Simulation summary

r2SCAN+D3(BJ) predicts that Al1 Cu1 Se2 (R3m, rhombohedral) has a density of states within about 0.2 eV of the Fermi energy of 0.055 states/eV per atom and an energy per atom referenced to the I-42d structure of 100.0 meV atom⁻¹.

LDA (VWN) gives ZrSi2 (Cmcm) a density of states within about 0.2 eV of the Fermi energy of 0.249 states/eV per atom.

PET-OMat-S (machine-learned potential) predicts that In1 Sb2 Zr1 (Amm2, orthorhombic) has a V/N of 25 Å^3/atom.

MACE-MPA-0 (machine-learned potential) predicts that Ag1 Cu5 Sn2 (Amm2, orthorhombic) has a formation energy per atom of 0.0 eV per atom.